Computed values

r²SCAN+rVV10 predicts that BF3 on Si(111) whose top Si atoms each carry one H (molecular adsorbate, areal density 0.87 nm⁻²) has a surface preparation energy (distortion to the adsorption geometry) of 0.01 eV, an E_def(adsorbate) of 0.00 eV, an adsorbate-surface interaction energy relative to the deformed fragments of -0.18 eV, a nonlocal dispersion contribution to the adsorption energy of -0.11 eV, a ΔZPVE upon adsorption of 0.01 eV and a harmonic wavenumber of the highest-frequency adsorbate mode of 1452 cm-1.

r²SCAN+rVV10 gives SiH2 adsorbed on bare Ge(100), with buckled dimers (p(2×2)) (coverage 0.78 per nm², intact) a surface preparation energy (distortion to the adsorption geometry) of 0.67 eV, an E_def(adsorbate) of 0.29 eV, an adsorbate-surface interaction energy relative to the deformed fragments of -4.17 eV, a nonlocal dispersion contribution to the adsorption energy of -0.15 eV, a ΔZPVE upon adsorption of 0.14 eV and a harmonic wavenumber of the highest-frequency adsorbate mode of 2212 cm-1.

r²SCAN+rVV10 gives tBuCOOH adsorbed on amorphous SiO2 with 2.1 OSiMe3 and 2.1 OH per nm² (molecular adsorbate, areal density 0.69 nm⁻²) (remark: distant slab atoms move, so it may depend on the cell's size; one small patch, and a learned potential made the glass; the surface is metastable, as it has a lower form; at best metastable, as a reacted form is lower in r2SCAN+rVV10) a surface preparation energy (distortion to the adsorption geometry) of 0.33 eV, an E_def(adsorbate) of 0.10 eV, an adsorbate-surface interaction energy relative to the deformed fragments of -1.29 eV and a nonlocal dispersion contribution to the adsorption energy of -0.31 eV.

r²SCAN+rVV10 gives Mo(CO)6(ads) on Si0.5Ge0.5(100)-(2×1)-Cl, with two Cl per dimer, one on each atom (molecular adsorbate, areal density 0.82 nm⁻²) (remark: one random arrangement of the alloy) a surface preparation energy (distortion to the adsorption geometry) of 0.15 eV, an E_def(adsorbate) of 0.00 eV, an adsorbate-surface interaction energy relative to the deformed fragments of -0.61 eV and a nonlocal dispersion contribution to the adsorption energy of -0.49 eV.

r²SCAN+rVV10 predicts that CH2F2(ads) on a-Al2O3, OH site density 7.2 /nm² (molecular adsorbate, areal density 0.90 nm⁻²) (remark: one small patch, and a learned potential made the glass; the surface is metastable, as it has a lower form) has a surface preparation energy (distortion to the adsorption geometry) of 0.13 eV, an E_def(adsorbate) of 0.04 eV, an adsorbate-surface interaction energy relative to the deformed fragments of -0.77 eV, a nonlocal dispersion contribution to the adsorption energy of -0.17 eV, a ΔZPVE upon adsorption of 0.04 eV and a harmonic wavenumber of the highest-frequency adsorbate mode of 3172 cm-1.

r²SCAN+rVV10 gives CO/fluorinated β-Ga2O3(010) (F_t 2.9 nm⁻², F_br 8.7 nm⁻²) (molecular adsorbate, areal density 0.73 nm⁻²) (remark: the surface is metastable, as it has a lower form) a surface preparation energy (distortion to the adsorption geometry) of 0.22 eV, an E_def(adsorbate) of 0.00 eV, an adsorbate-surface interaction energy relative to the deformed fragments of -1.06 eV, a nonlocal dispersion contribution to the adsorption energy of -0.12 eV, a ΔZPVE upon adsorption of 0.07 eV and a harmonic wavenumber of the highest-frequency adsorbate mode of 2279 cm-1.

r²SCAN+rVV10 predicts that EtSH adsorbed on aminated monoclinic HfO2(001), with 3.8 bridging NH2 and 3.8 bridging OH per nm² (coverage 0.95 per nm², intact) (remark: the surface is metastable, as it has a lower form) has a surface preparation energy (distortion to the adsorption geometry) of 0.11 eV, an E_def(adsorbate) of 0.01 eV, an adsorbate-surface interaction energy relative to the deformed fragments of -0.84 eV and a nonlocal dispersion contribution to the adsorption energy of -0.34 eV.

r²SCAN+rVV10 predicts that SOCl2 adsorbate on NH2/NH-terminated β-Si3N4(0001) (6.0 NH2 nm⁻², 6.0 NH nm⁻²) (molecular adsorbate, areal density 0.67 nm⁻²) has a surface preparation energy (distortion to the adsorption geometry) of 0.04 eV, an E_def(adsorbate) of 0.06 eV, an adsorbate-surface interaction energy relative to the deformed fragments of -0.92 eV, a nonlocal dispersion contribution to the adsorption energy of -0.32 eV, a ΔZPVE upon adsorption of 0.02 eV and a harmonic wavenumber of the highest-frequency adsorbate mode of 1248 cm-1.

r²SCAN+rVV10 gives Sn(NMe2)4 adsorbed on hydroxylated monoclinic ZrO2(-111), with 4.5 bridging OH per nm² (molecular adsorbate, areal density 0.75 nm⁻²) (remark: a bond of the surface opens) a surface preparation energy (distortion to the adsorption geometry) of 0.90 eV, an E_def(adsorbate) of 1.39 eV, an adsorbate-surface interaction energy relative to the deformed fragments of -4.57 eV and a nonlocal dispersion contribution to the adsorption energy of -0.99 eV.

r²SCAN+rVV10 gives MeOH adsorbed on Ru(0001), with a quarter layer of O in hcp hollows (2×2) (coverage 0.99 per nm², intact) a surface preparation energy (distortion to the adsorption geometry) of 0.05 eV, an E_def(adsorbate) of 0.03 eV, an adsorbate-surface interaction energy relative to the deformed fragments of -1.24 eV, a nonlocal dispersion contribution to the adsorption energy of -0.27 eV, a ΔZPVE upon adsorption of 0.07 eV and a harmonic wavenumber of the highest-frequency adsorbate mode of 3642 cm-1.

r²SCAN+rVV10 predicts that AlMe3 adsorbed on Co(0001), with a full layer of H in fcc hollows (molecular adsorbate, areal density 1.19 nm⁻²) has a surface preparation energy (distortion to the adsorption geometry) of 0.02 eV, an E_def(adsorbate) of 0.06 eV, an adsorbate-surface interaction energy relative to the deformed fragments of -0.67 eV and a nonlocal dispersion contribution to the adsorption energy of -0.40 eV.

r²SCAN+rVV10 gives EtOH adsorbed on Ir(111), with a quarter layer of O in fcc hollows (2×2) (molecular adsorbate, areal density 0.98 nm⁻²) a surface preparation energy (distortion to the adsorption geometry) of 0.08 eV, an E_def(adsorbate) of 0.06 eV, an adsorbate-surface interaction energy relative to the deformed fragments of -1.29 eV and a nonlocal dispersion contribution to the adsorption energy of -0.37 eV.

r²SCAN+rVV10 gives CH3/TiN(100), clean surface (molecular adsorbate, areal density 0.86 nm⁻²) a surface preparation energy (distortion to the adsorption geometry) of 0.57 eV, an E_def(adsorbate) of 0.40 eV, an adsorbate-surface interaction energy relative to the deformed fragments of -2.84 eV, a nonlocal dispersion contribution to the adsorption energy of -0.12 eV, a ΔZPVE upon adsorption of 0.11 eV and a harmonic wavenumber of the highest-frequency adsorbate mode of 3056 cm-1.

r²SCAN+rVV10 gives SiH(NMe2)3 adsorbed on bare Rh(111) (coverage 1.01 per nm², intact) (remark: partly dissociated, with a bond stretched by over 18%; at best metastable, as a reacted form is lower in r2SCAN+rVV10) a surface preparation energy (distortion to the adsorption geometry) of 0.20 eV, an E_def(adsorbate) of 5.83 eV, an adsorbate-surface interaction energy relative to the deformed fragments of -8.68 eV and a nonlocal dispersion contribution to the adsorption energy of -1.15 eV.

r²SCAN+rVV10 predicts that 3-hexyne adsorbed on 4H-SiC(0001), with one OH on each top Si atom (molecular adsorbate, areal density 1.02 nm⁻²) (remark: an idealized termination) has a surface preparation energy (distortion to the adsorption geometry) of 0.03 eV, an E_def(adsorbate) of 0.00 eV, an adsorbate-surface interaction energy relative to the deformed fragments of -0.55 eV and a nonlocal dispersion contribution to the adsorption energy of -0.35 eV.

r²SCAN+rVV10 predicts that Ti(OiPr)4 adsorbed on bare InP(110) (molecular adsorbate, areal density 0.51 nm⁻²) has a surface preparation energy (distortion to the adsorption geometry) of 0.22 eV, an E_def(adsorbate) of 0.62 eV, an adsorbate-surface interaction energy relative to the deformed fragments of -2.80 eV and a nonlocal dispersion contribution to the adsorption energy of -0.81 eV.

r²SCAN+rVV10 predicts that HF adsorbed on hydroxylated rutile SnO2(110), with 4.7 terminal OH and 4.7 bridging OH per nm² (molecular adsorbate, areal density 0.78 nm⁻²) (remark: partly dissociated, with a bond stretched by over 18%) has a surface preparation energy (distortion to the adsorption geometry) of 0.55 eV, an E_def(adsorbate) of 0.57 eV, an adsorbate-surface interaction energy relative to the deformed fragments of -1.87 eV, a nonlocal dispersion contribution to the adsorption energy of -0.07 eV, a ΔZPVE upon adsorption of 0.05 eV and a harmonic wavenumber of the highest-frequency adsorbate mode of 1558 cm-1.

r²SCAN+rVV10 predicts that W(NtBu)2(NMe2)2 adsorbed on bare cubic TaN(100), distorted (molecular adsorbate, areal density 0.65 nm⁻²) (remark: the thin slab distorts; the surface is metastable, as it has a lower form; at best metastable, as a reacted form is lower in r2SCAN+rVV10; a bond of the surface opens) has a surface preparation energy (distortion to the adsorption geometry) of 2.79 eV, an E_def(adsorbate) of 3.36 eV, an adsorbate-surface interaction energy relative to the deformed fragments of -10.97 eV and a nonlocal dispersion contribution to the adsorption energy of -1.46 eV.

r²SCAN+rVV10 predicts that SiH2(NEt2)2 adsorbed on a free monolayer of MoS2, with one top S in 16 missing (molecular adsorbate, areal density 0.72 nm⁻²) (remark: the gap nearly closes, so it's sensitive to the cell and method) has a surface preparation energy (distortion to the adsorption geometry) of 0.00 eV, an E_def(adsorbate) of 0.04 eV, an adsorbate-surface interaction energy relative to the deformed fragments of -0.79 eV and a nonlocal dispersion contribution to the adsorption energy of -0.60 eV.

r²SCAN+rVV10 gives AlMe2(OiPr) adsorbed on bare NiAl(110) (molecular adsorbate, areal density 1.08 nm⁻²) a surface preparation energy (distortion to the adsorption geometry) of 0.13 eV, an E_def(adsorbate) of 1.16 eV, an adsorbate-surface interaction energy relative to the deformed fragments of -3.35 eV and a nonlocal dispersion contribution to the adsorption energy of -0.56 eV.

r²SCAN+rVV10 gives EtOH adsorbed on bare GaN(10-10) (molecular adsorbate, areal density 1.01 nm⁻²) (remark: at best metastable, as a reacted form is lower in r2SCAN+rVV10) a surface preparation energy (distortion to the adsorption geometry) of 0.30 eV, an E_def(adsorbate) of 0.47 eV, an adsorbate-surface interaction energy relative to the deformed fragments of -2.54 eV and a nonlocal dispersion contribution to the adsorption energy of -0.27 eV.

r²SCAN+rVV10 predicts that ZnEt2 adsorbed on bare rutile TiO2(110) (molecular adsorbate, areal density 0.87 nm⁻²) (remark: at best metastable, as a reacted form is lower in r2SCAN+rVV10) has a surface preparation energy (distortion to the adsorption geometry) of 0.12 eV, an E_def(adsorbate) of 0.15 eV, an adsorbate-surface interaction energy relative to the deformed fragments of -1.31 eV and a nonlocal dispersion contribution to the adsorption energy of -0.49 eV.

r²SCAN+rVV10 predicts that AsH3 adsorbed on hydroxylated wurtzite ZnO(10-10), with 3.0 terminal OH, 3.0 bridging OH and 3.0 H2O per nm² (coverage 0.75 per nm², intact) has a surface preparation energy (distortion to the adsorption geometry) of 0.01 eV, an E_def(adsorbate) of 0.00 eV, an adsorbate-surface interaction energy relative to the deformed fragments of -0.35 eV, a nonlocal dispersion contribution to the adsorption energy of -0.18 eV, a ΔZPVE upon adsorption of 0.04 eV and a harmonic wavenumber of the highest-frequency adsorbate mode of 2220 cm-1.

r²SCAN+rVV10 gives AlMe3 adsorbed on hydroxylated bixbyite Y2O3(111), with 3.1 bridging OH per nm² (molecular adsorbate, areal density 0.52 nm⁻²) a surface preparation energy (distortion to the adsorption geometry) of 0.39 eV, an E_def(adsorbate) of 0.82 eV, an adsorbate-surface interaction energy relative to the deformed fragments of -4.00 eV and a nonlocal dispersion contribution to the adsorption energy of -0.40 eV.